Crystal	Symmetry	Functional	Remark	Enthalpy of mixing ΔH_mix from the I4 end members MoOCl4 and MoOI4 [meV per atom]
MoOI2Cl2	P1, triclinic	PET-MAD-S 1.6 (machine-learned potential)	doubtful: it includes the strain energy of another functional's geometry	-6.806
Mo2O2I7Cl	P1	vdW-DF-C09	doubtful: the cell and its end members may not have kept one structure	5.288
Mo2O2ICl7	P1	vdW-DF-C09	doubtful: the cell and its end members may not have kept one structure	9.219